{"compound": "reaction HfH(NH2)(Cp)* → Hf(NH2)(Cp)* + H* on Hf/N-terminated HfN(100)", "method": "rev-vdW-DF2", "breaking Hf-H bond distance at the TS [Å]": 3.37, "ν‡ (magnitude of the imaginary frequency, fixed slab) [1/cm]": 346, "net Bader charge of the adsorbate at the transition state [e]": -0.56, "ΔZPE‡ (forward) [eV]": -0.07}